Calculated properties

WMoPtAl9 (space group P312), neutral Al vacancy (site 3 of 4), 36-atom cell, from the pure elements | optPBE-vdW | formation energy E_f: 1.5 eV
Sr2HfIrO6 (space group C2/m), Sr_i^{0}, 30-atom cell, μ_i = μ_i(pure element) | BEEF-vdW (remark: doubtful: it includes the strain energy of another functional's geometry) | formation energy E_f: 3.2 eV